Computed values

Crystal & Space group & Method & Remark & Magnetic moment per atom [μB/atom] \\
\hline
CaGeO3 perovskite & Pnma & r²SCANh & - & 0.00 \\
Cu2Nb2Se3S & P212121 & r²SCAN+rVV10 & - & 0.00 \\
BiRhTi4Sn14O40 & P-1 & r²SCANh & - & 0.00 \\
KMg$_6$AlGe$_3$O$_{14}$HF & #2 & r2SCAN & - & 0.00 \\
Pb$_2$Cu$_5$Ni$_{10}$V$_3$ & #25 & r2SCAN & the magnetic order is undecided & 0.00 \\
GaAl5O9 & C2/m & r2SCAN & - & 0.00 \\
Al$_4$Cu$_3$TlO$_{12}$ & #204 & r2SCAN & - & 0.00 \\
Zr & I4/mcm & r2SCAN & - & 0.00 \\